Simulation summary

crystal, system, method, remark, effective Hubbard correlation energy U of the defect at charge +1 [eV]
vacant O site near the boundary between non-crystalline Al₂O₃ and non-crystalline InGa₃Zn₂O₈, "mixed Ga/Zn coordination (2 Ga, 2 Zn), 5.0 Å inside a-InGa₃Zn₂O₈ from interface 2", r2SCAN, one site in one model; not converged with the cell's size; a lower structure may be missing; the same calculation in HSE06 missed its lab check, -0.71